DFT results

Q: What does HSE give for tetragonal PbPt<sub>5</sub>Si (P4/mmm)?
A: The density of states N(E) averaged over approximately E<sub>F</sub> ± 0.4 eV is 0.139 states/eV per atom.